B4ThW (Cmmm), iron atom occupying a tungsten lattice site, 1 in 4 by r2SCAN+rVV10 → density of states within about 0.4 eV of the Fermi energy 0.240 states/eV per atom, spin polarization near E_F -1.89 %, net spin magnetic moment per cell 3.673 Bohr magnetons, maximum spin magnetic moment on a single atom 2.742 Bohr magnetons
AgNiAl (I4mm), Zn substituting for Ni, 1 in 9 by PBE → lattice parameter a 3.032 Å, unit-cell parameter c 9.378 Å, average distance from the impurity site to the 4 nearest atoms 2.636 Å, ΔV_atom/V_atom 1.346 %
PtS2Se4Sn2 (Cm), 2D slab, 2 layers by vdW-DF-cx (remark: doubtful) → CBM depth below vacuum 5.04 eV
Ga2SeS (P-6m2), neutral S-on-Ga antisite (next to 1 Ga and 3 Se), 32-atom cell by LDA (remark: doubtful) → computed width of the largest electronic gap close to E_F 0.213 eV
GeHfO8TiZr (Pm) by PBEsol → formation energy -2.91 eV/atom
PdPt3(111) (Pm-3m), 9.1 Å film by PET-OMat-S (machine-learned potential) → surface energy per unit area 1.46 J/m²
L11 CuNi, neutral vacancy on the nickel sublattice, 32-atom cell, Cu-rich by MACE-MPA-0 (machine-learned potential) → formation energy E_f 1.44 eV
GaIn3Se4, 2D slab by HSE06 → computed electronic band gap 2.20 eV
C2HfZr (P4/mmm), boron atom occupying a carbon lattice site (next to 2 Hf and 4 Zr), 1 in 16 by PBE → density of states within about 0.4 eV of the Fermi energy 0.171 states/eV per atom
CMo3N3Ti (P3m1), tungsten atom occupying a molybdenum lattice site (site 1 of 3), 8.33% W by PBE → density of states within about 0.4 eV of the Fermi energy 0.500 states/eV per atom
NbO5V (Cc), neutral copper interstitial defect, 28-atom cell by r²SCAN → net spin magnetic moment per cell 1 Bohr magnetons, maximum spin magnetic moment on a single atom 0.612 Bohr magnetons
MnN2O6 (Pa-3), chromium atom occupying a manganese lattice site, 1 in 4 by PBEsol → net spin magnetic moment per cell 17 Bohr magnetons, maximum spin magnetic moment on a single atom 4.450 Bohr magnetons
Na5NiSO2 (P4/mmm), neutral N interstitial, 36-atom cell, from the pure elements by r2SCAN+rVV10 (remark: doubtful: it includes the strain energy of another functional's geometry) → formation energy E_f 1.23 eV
HfZr3Sn4S16 (P2/m) by PBEsol → hole conductivity effective mass (directional harmonic mean) 0.640 m_0, ΔH_mix relative to ZrSnS4 (Imma) and HfSnS4 (Imma) 0.095 meV per atom
AlGaInN3(100) (C2/m), 22.5 Å film by PBEsol → E_vac − E_VBM 6.56 eV
monoclinic nickel(II) tungstate, neutral vacancy on the nickel sublattice, 24-atom cell, from the pure elements by r2SCAN+rVV10 (remark: not the ground state) → formation energy E_f 4.86 eV
zinc-blende iron mononitride(110) (F-43m), 5.9 Å film by RPBE (remark: doubtful) → E_vac − E_VBM 4.95 eV
TaS2, neutral S vacancy in a sheet, 36-atom cell by PBEsol → density of states within about 0.4 eV of the Fermi energy 0.333 states/eV per atom
InAlSb2 (R3m), (11-20) surface, 6.7 Å film by PET-MAD-S 1.6 (machine-learned potential) → surface energy per unit area 0.55 J/m²
Ge3Si (P3m1), phosphorus atom occupying a silicon lattice site (site 2 of 2), 1 in 8 by PBEsol → lattice parameter a 3.971 Å, unit-cell parameter c 12.99 Å, average distance from the impurity site to the 4 nearest atoms 2.433 Å, ΔV_atom/V_atom -0.034 %
NaBiF4 (sodium bismuth tetrafluoride) (R-3m), (11-20) facet, 4.1 Å film by PBE → average nearest-neighbor distance ⟨d_NN⟩ 2.224 Å, film thickness measured between the outermost atomic centers 2.034 Å, shortest nearest-neighbor distance 2.203 Å
LiBiO3 (R-3c), (11-20) surface, 8.2 Å film by PBEsol → E_vac − E_VBM 7.40 eV
MgNiO2 (C2/m), neutral hydrogen interstitial defect, 24-atom cell by PBE (remark: doubtful) → largest host-atom relaxation distance 0.285 Å
InN5Sc4 (C2/m) by r2SCAN+D3(BJ) → computed electronic band gap 1.10 eV
WC-type niobium mononitride(11-20), 11.8 Å film by PBE → WF 4.06 eV; vs experimental value: NbN (phase not stated): work function = 3.92 eV
LaAgOS (lanthanum silver oxysulfide) (P4/nmm), (100) facet, 4.1 Å film by r²SCAN → surface energy per unit area 0.80 J/m²
fcc elemental tin(111), 8.4 Å film by WC (remark: doubtful: it includes the strain energy of another functional's geometry) → surface energy per unit area 0.37 J/m²; vs experimental value: Sn (I41/amd): mean surface energy = 0.68 J/m² (polycrystal)
wurtzite beryllium selenide(11-20), 3.7 Å film by rSCAN (remark: doubtful: it includes the strain energy of another functional's geometry) → surface energy per unit area 0.37 J/m²
HfTe2 (hafnium(IV) telluride) (P-3m1), 2D slab, 2 layers by LDA → WF 5.04 eV
AuCuSn2 (P-6m2), Pb substituting for Sn (next to 6 Au), 1 in 16 by r²SCAN → substitution energy E_sub 0.13 eV
ZrTiGe2 (P-6m2) by PET-OMat-S (machine-learned potential) → V/N 19.1 Å^3/atom
NbS6SnV (Cm) by PBE+D3(BJ) → density of states within about 0.2 eV of the Fermi energy 0.423 states/eV per atom, spin polarization near E_F 16.71 %, maximum spin magnetic moment on a single atom 0.732 Bohr magnetons